Calculated properties

Formula  Case  Theory  Remark  C_Q (e²qQ/h) of ¹¹⁵In [MHz]  Asymmetry parameter η of the electric field gradient tensor
amorphous InGaZnO4 generated with a cooling rate of 3 K/ps  In atom (bonded to 6 O; 2.61 Å from the defect) at interstitial H (charge +1; as a hydroxyl; nearest metals Zn at 2.3 Å, Ga at 2.4 Å, Zn at 2.4 Å, In at 2.6 Å and Zn at 2.7 Å)  r²SCAN  such values missed their lab check, which had only other elements; a learned potential made the glass  -87  0.68